Simulation summary

* Hg4PbBi3 (I4/mmm): DFT-r2SCAN calculated band gap 0.0 eV
* monoclinic AgCu$_2$AlGeS$_5$ (Cc): DD-RSH-CAM with spin-orbit coupling calculated band gap 2.2 eV
* orthorhombic NdOF (Pnma): DFT-HSE06 (remark: 4f levels left out) calculated band gap 6.6 eV
* antiperovskite Nd3InN (Pm-3m): DFT-r2SCAN (remark: 4f levels left out) calculated band gap 0.0 eV